AlB3P4 (P-43m)
functional: WC
remark: doubtful: it includes the strain energy of another functional's geometry
mixing energy relative to BP and AlP in the F-43m structure: 258.1 meV/atom